Formula	System	Functional	Remark	E_slab+ads − E_slab − E_ads,free [eV]
IF₅ adsorbed on the α-cristobalite SiO₂ (101) surface (4.9 single silanols nm⁻²)	coverage 0.61 × 10¹⁴ cm⁻², molecular state	RPBE-D3//r²SCAN+rVV10	the same calculation in r2SCAN+rVV10 missed its lab check	-0.54
Cr(CO)₆/α-Al₂O₃(0001) adsorption system, fluorinated surface with 15.3 bridging fluorine atoms/nm²	coverage 0.73 × 10¹⁴ cm⁻², molecular state	r²SCAN+rVV10	not checked against measurements	-0.38
ZrCp(NMe2)3 adsorbed on Si(111), with one H on each top Si atom	coverage 0.87 × 10¹⁴ cm⁻², molecular state	HSE06-D3//r²SCAN+rVV10	not checked against measurements	-0.75
HNMe2 adsorbed on fluorinated monoclinic HfO2(001), with 7.6 bridging F per nm²	coverage 0.95 per nm², intact	r²SCAN+rVV10	not checked against measurements; one of several forms of this termination; the surface is metastable, as it has a lower form	-1.80